crystal, space group, theory, atomic volume [Å^3/atom]
Ge2PbSiN4, "I-4, no. 82", GGA-PBE, 14.0